At the DD-PBE0 level, a peroxide defect formed by hole self-trapping (charge state +2) in a-InGaZnO4 (cooling rate 270 K/ps) (on atoms up to a few Å from an O site at the VB top, whose original bonds measured 1.94, 1.99 and 2.00 Å to Zn and 2.22 Å to In) (remark: a learned potential made the glass; not checked against measurements, and a related check on crystals missed; a single hole may be bound too weakly; one site in one model; includes a lasting rearrangement of the glass) shows a correlation energy U of -0.93 eV.
According to HISS, a C dangling bond (backed by three Si, a C adatom over a second-layer C) near the interface of SiO2 on the polar faces of 4H-SiC (model 2) (in a-SiO2 0.4 Å from interface 1, the Si-face 4H-SiC(0001)/a-SiO2 interface) (remark: one site in one model; the same calculation in HSE06 missed its lab check) has a Hubbard U of the defect level, U_eff, with q = 0 as the middle charge state of 1.03 eV.